Calculated properties

YScO$_3$ (001) covered by InGaP$_2$ (100) [zincblende (110)] by r²SCAN+rVV10 -> work of separation 1.51 J/m², shortest distance across 1.92 Å, interface dipole 1.40 eV